When a free-standing ZrO$_{2}$ slab (parent phase: polar orthorhombic Pca21, orientation: (100), cation layers: 6) (polar axis [001], bare (1×2) slab, 2 Al on Zr sites and 1 oxygen vacancy per 51 Å², dopants in the topmost cation layer) is calculated with LDA on r2SCAN+rVV10 geometries (remark: the same calculation in r2SCAN+rVV10 missed its lab check; includes the doped film's leaving its phase with the dopants in the middle), the ΔE$_{seg}$ vs. mid-slab site (< 0 if segregation is favored) is -0.754 eV per Al.

When a free-standing HfO$_{2}$ slab (parent phase: polar orthorhombic Pca21, orientation: (001), cation layers: 6) (c-axis polarization, 1×2 cell (52 Å²) containing 1 O vacancy and 2 Al in place of Hf, the dopants in the outermost cation plane on the P− side, with 2 OH⁻ adsorbed on P+ and 2 H⁺ on P−) is calculated with r2SCAN+rVV10 (remark: this method missed its lab check; the doped film is only metastable with the dopants in the middle), the ΔE$_{seg}$ vs. mid-slab site (< 0 if segregation is favored) is -1.135 eV per Al.